According to DFT (r2SCAN), GaAlAs2 (P-4m2) with Be on 12.5% of the Ga sites (1.4×10²¹ cm⁻³) (ordered alloy, periodic array of neutral dopants, at the undoped r2SCAN lattice, no spin-orbit coupling) (remark: the same calculation in HSE06 missed its lab check) has a theoretical change in the band gap (undoped host with as many holes in jellium) of 0.026 eV, a rise of the absorption edge (undoped host with as many holes in jellium) of 0.409 eV, an optical effective mass (undoped host with as many holes in jellium) of 0.514 m_e and a unscreened plasma energy (undoped host with as many holes in jellium) of 1.92 eV.
According to DFT (r2SCAN), cubic BN (F-43m) doped with S on 1.56% of the N sites (1.3×10²¹ cm⁻³) (periodic array of neutral dopants, at the undoped r2SCAN lattice, no spin-orbit coupling) (remark: the same calculation in HSE06 missed its lab check) has a theoretical change in the band gap (undoped host with as many electrons in jellium) of -0.011 eV, an optical effective mass (undoped host with as many electrons in jellium) of 0.417 m_e and a unscreened plasma energy (undoped host with as many electrons in jellium) of 2.10 eV.
According to TASK on r²SCAN geometries, 4H-SiC:Bi (P63mc, 1.56% of C sites, [Bi] = 7.6×10²⁰ cm⁻³) (periodic array of neutral dopants, site beside 4 Si (hexagonal), at the undoped r2SCAN lattice, site symmetry 3m, no spin-orbit coupling) (remark: the same calculation in HSE06 missed its lab check; another form is close in energy, and other methods may prefer it) has a theoretical change in the band gap (undoped host with as many electrons in jellium) of -0.020 eV, an optical effective mass (undoped host with as many electrons in jellium) of 0.407 m_e and a unscreened plasma energy (undoped host with as many electrons in jellium) of 1.60 eV.